DFT results

According to r²SCAN, a Ta_Ti center in TiMoCu (#129) (1 in 8) has a density of states N(E) averaged over approximately EF ± 0.4 eV of 0.520 states/eV per atom.
At the PBEsol level, a C_i⁰ center in Sc2CoAl8 (#123) (33-atom cell) shows a density of states N(E) averaged over approximately EF ± 0.4 eV of 0.318 states/eV per atom.
According to HSE06, ordered In0.75Al0.25As0.75P0.25 (#123) has a density of states N(E) averaged over approximately EF ± 0.4 eV of 0.381 states/eV per atom.
According to HSE06, a neutral Si vacancy (next to 3 Ge, 3 Mo, 2 Si and 2 Ta) in TaMo3Ge4Si4 (Pm) (24-atom cell) has a density of states N(E) averaged over approximately EF ± 0.4 eV of 0.303 states/eV per atom.
At the PBEsol level, a V_Zn⁰ center in Zr2Pd4ZnAl (#164) (72-atom cell) shows a density of states N(E) averaged over approximately EF ± 0.4 eV of 0.570 states/eV per atom.
At the r²SCAN+SOC level, a Zr_W center (11-fold site) in WAl4 (#8) (1 in 9) shows a density of states N(E) averaged over approximately EF ± 0.4 eV of 0.287 states/eV per atom.
At the HSE06 level, Cr12Ga2Sn (#87) shows a density of states N(E) averaged over approximately EF ± 0.4 eV of 0.390 states/eV per atom and a mixing energy relative to Cr4Sn and Cr4Ga in the I4/m structure of -0.823 meV/atom.
According to vdW-DF, VPt2S4Te2 (#2) has a density of states N(E) averaged over approximately EF ± 0.4 eV of 0.392 states/eV per atom, a near-EF spin polarization of 58.27 % and a largest atomic spin magnetic moment of 1.579 Bohr magnetons.
At the HSE12s level, Co3Ni3Cu4 (#156) (remark: doubtful: the cells may be in different spin or electronic states, so their differences needn't come from the stated change) shows a density of states N(E) averaged over approximately EF ± 0.4 eV of 0.274 states/eV per atom, a near-EF spin polarization of -21.91 % and a largest atomic spin magnetic moment of 2.192 Bohr magnetons.
According to BLYP, a V_Cu⁰ center in NiCuSn2 (#51) (32-atom cell) has a density of states N(E) averaged over approximately EF ± 0.4 eV of 0.486 states/eV per atom.
According to r²SCAN, Pt3TiNi2Al9 (#146) has a density of states N(E) averaged over approximately EF ± 0.4 eV of 0.393 states/eV per atom and a mixing energy relative to PtNiAl3 and PtTiAl3 in the P3m1 structure of 69.52 meV/atom.
According to HSE06, HfAu5 (#12) has a density of states N(E) averaged over approximately EF ± 0.4 eV of 0.344 states/eV per atom.